When the band of the C-H stretch of CH3 bonded to N (the highest in wavenumber of 3 such; 2 modes per cell) at the reacting site after the step SiMe3* → SiMe2* + Me* (earlier: SiMe3(NMe2) dissociates at its bond to NMe2) on bare ruthenium (0001) substrate (computational cell 1.0 nm² in area) is calculated with rev-vdW-DF2 (remark: not checked against measurements; the product may have lower forms), the out-of-plane IR intensity per cell is 40 km/mol.
When the reaction Rh(CH2CHCHCH2)(Cp)* + O* → Rh(Cp)* + CH2CHCH(CH2)O* on Rh(100) is calculated with rev-vdW-DF2 (remark: this method puts whole depositions too far uphill; an adsorbate's ring lies on the surface, and has nearly left its metal), the reaction energy E<sub>rxn</sub>, non-interacting separate adsorbates is 0.31 eV.
We ran r2SCAN meta-GGA on an O atom (bonded to 3 In and 1 Ga; 3.00 Å from the defect) at interstitial H (charge -1; as a hydroxyl; nearest metals In at 2.4 Å, Ga at 2.6 Å, In at 2.8 Å, Ga at 3.1 Å and Ga at 3.3 Å) in a-InGaO (In:Ga = 1:1) (remark: such values missed their lab check; a learned potential made the glass; metals trap two of the electrons, and in HSE06 such forms are almost never as stable as charge +1) and found that its ¹⁷O C_Q is -2.28 MHz and its asymmetry η<sub>Q</sub> of the quadrupole coupling tensor is 0.48.
When an O atom (bonded to 4 Zn at 1.91 to 2.08 Å) in amorphous Ga-Zn oxide (Ga:Zn = 1:5) (defect-free, quenched sample 3) is calculated with LAK on r2SCAN geometries (remark: such values missed their lab check; a learned potential made the glass), the ¹⁷O C_Q is -2.49 MHz.
When a beryllium substitutional on gallium complexed with the arsenic vacancy in CuAu-I ordered In<sub>0.5</sub>Ga<sub>0.5</sub>As (P-4m2) (alloy with ordered site occupancies, energetically preferred defect structure taken separately for each charge) is calculated with r2SCAN meta-GGA (remark: not checked against measurements), the lowest eigenvalue of the elastic dipole tensor in charge state 0 (positive for lattice expansion) is -17.1 eV, the second-largest principal component of the elastic dipole tensor for charge state 0 (positive if the defect expands the lattice) is -7.3 eV and the largest eigenvalue of the defect force-dipole tensor at charge 0 (positive when the defect expands the lattice) is -1.9 eV.
We ran r2SCAN molecular dynamics on one impact of a neutral 25 eV Ar atom on monolayer of WS2 (incident along the normal, aimed at a point 0.1 Å from the highest W atom, on a line that passes 1.77 Å from S at the top and 1.80 Å from S at the top, slab at 0 K, depths below the host's highest atom, negative above it) (remark: one trajectory, not a mean) and found that its increase in potential energy at t = 48.3 fs is 15.24 eV, its increase in potential energy at t = 63.7 fs is 13.24 eV, its increase in potential energy at t = 76.7 fs is 14.22 eV, its increase in potential energy at t = 88.8 fs is 14.29 eV, its increase in potential energy at t = 100.4 fs is 12.62 eV and its increase in potential energy at t = 111.8 fs is 9.77 eV.
When extra O atom at an interstitial site near the amorphous HfO<sub>2</sub>/amorphous InGa<sub>3</sub>Zn<sub>2</sub>O<sub>8</sub> interface (6.3 Å into the amorphous InGa3Zn2O8 from interface 1, bonded to 1 Ga + 1 O at charge +1, bonded to 1 Ga + 1 In + 2 Zn at charge -2) is calculated with r2SCAN meta-GGA (remark: one site in one model; includes a wider rearrangement of the stack; the defect moves or rebonds away from this site; not converged with the cell's size; its depth differs with its charge; the same calculation in HSE06 missed its lab check), the effective correlation energy U for defect charge q = 0 is 1.14 eV and the effective correlation energy U for defect charge q = -1 is -0.92 eV.
We ran r2SCAN on r2SCAN+rVV10 geometries on an Al atom (bonded to 3 Cl, and to 2 N and Ga of the surface) of intact adsorbed AlCl3 on clean GaN(10-10) (at a coverage of 1.01/nm²) (remark: at best metastable, as a reacted form is lower) and found that its net Bader charge of the aluminum atom in the ground state is 2.41 e, its Bader charge of Al with the core hole (hole charge included) is 2.47 e and its extra electrons in the adsorbate's Bader volumes with the core hole relative to the ground state (overestimate of charge transfer) is 0.46.
We ran B3LYP-D4/C-PCM with no outer waters on [Co(C<sub>4</sub>H<sub>5</sub>O<sub>6</sub>)(H<sub>2</sub>O)<sub>4</sub>]²⁺(aq) (octahedral, singlet, ligand bound by 1 alcohol OH and 1 carboxyl O, protonated at alcohol O, carboxyl O and coordinated alcohol O; ligand, in any protonation state: L-tartrate) and found that its highest harmonic frequency is 3773 cm^-1.
We ran r2SCAN+rVV10 on the etch step *ZrF2 + *O + HF(g) + HF(g) → *ZrF2-F + *O-H + HF(g) (HF splitting its H-F bond over ZrF2 and O, with a second HF as the proton's relay) on fluorinated monoclinic ZrO2(001), with 7.5 bridging F per nm² (simulation box with 1.07 nm² in-plane area) and found that its Δμ per cell along the outward normal (final minus initial surface, any gaseous product removed) is -0.04 e Å.
We ran r2SCAN+rVV10 on the band of the antisymmetric deformation of CH3 bonded to Si (6 modes per cell) at the reacting site before the step O-SiMe3* + InMe3 → O-InMe2* + SiMe4 (earlier: SiMe3(NMe2) binds at O-H and loses NMe2 as HNMe2) on Q³ α-cristobalite SiO<sub>2</sub>(101) surface (4.9 SiOH nm⁻²) (computational cell 1.6 nm² in area) (remark: such values missed their lab check in r2SCAN+rVV10) and found that its harmonic vibrational frequency of the band's lowest mode is 1434 cm^-1, its highest harmonic frequency in the band is 1465 cm^-1, its harmonic IR band position for out-of-plane polarization is 1460 cm^-1 and its harmonic frequency for in-plane polarization is 1449 cm^-1.
When a single Sb adatom on bare cubic TaN(100), distorted is calculated with rev-vdW-DF2 (remark: the same calculation in r2SCAN+rVV10 missed its lab check on barriers; a lower route may have been missed; a soft, vacancy-free slab, unlike the real crystal), the E<sub>a</sub> for hopping along the fast-diffusion direction is 0.395 eV and the second-lowest directional hopping barrier for surface diffusion is 0.515 eV.
We ran HSE06 hybrid DFT on a substitutional bismuth atom complexed with a substitutional antimony atom in diamond cubic silicon (Fd-3m) (net magnetization 1 μB (q = +1), 0 μB (q = 0)) (remark: it has rearranged away from the named sites; the pair isn't bound at some charges; one vibration describes it poorly; such barriers missed their lab check, and real ones can be far lower) and found that its classical h⁺ capture barrier (CCD curve crossing, q<sub>initial</sub> = 0) is 0.57 eV.
We ran HSE06 ΔSCF on r2SCAN geometries on an O atom (neighbours In at 2.10 Å (which has 5 O), In at 2.11 Å (6 O), In at 2.11 Å (5 O); 3.02 Å from the defect) at an O vacancy holding one H (charge -1; as H on metal; the missing O was bonded to 2 In and 1 Ga; nearest metals In at 1.9 Å, In at 2.1 Å, Ga at 2.4 Å, Ga at 3.3 Å and Ga at 3.4 Å) in amorphous mixed oxide of indium, gallium and zinc in the atomic proportions 3:2:1 (remark: not checked against measurements; a learned potential made the glass; it may ionize in a larger cell; metals trap two of the electrons, and in HSE06 such forms are almost never as stable as charge +1; without the cell's charged background, about 0.2 eV higher per unit of positive charge) and found that its XPS chemical shift ΔE<sub>b</sub> of the O 1s level relative to its mean in the defect-free film is -1.07 eV.
We ran PBEsol on HSE06 geometries on a fluorine substitutional on oxygen complexed with an indium substitutional on tin in cassiterite (tin dioxide) (charge +1, spin 1/2, about Cs symmetry, nucleus: Sn with 6 O at 2.00 to 2.17 Å, 2.17 Å from the atom with the most spin) (remark: the isotropic part lacks core polarization) and found that its ¹¹⁹Sn isotropic hyperfine parameter is 122 MHz and its A<sub>dip</sub>(¹¹⁹Sn) (A∥ = A<sub>iso</sub> + 2A_dip) is 2.64 MHz.
When tetragonal (P42/nmc) HfO2 with La on 3.12% of the cation sites and H on 1.56% of the anion sites (stress-free, one quasi-random Hf31LaO63H cell) is calculated with r2SCAN meta-GGA (remark: not checked against measurements; the tetragonal cell is distorted, and is tetragonal only on average; the cell is held, and may deform if free), the ⟨ε<sub>∞</sub>⟩ is 4.72.